Computed values

We ran LDA on Fe2PtAgNi4 (P4/mmm) and found that its net magnetic moment μ is 1.07 Bohr magnetons per atom.

When Hg2MgZnSe4 (Fmm2) is calculated with HSE06, the calculated band gap is 1.22 eV.

When C16H10ZnN4S4 (C2) is calculated with LDA, the calculated Eg^dir is 2.667 eV.

We ran HSE06 on MoIrNi (P21/m) (-1.5% (001) biaxial strain) and found that its calculated band gap is 0.00 eV.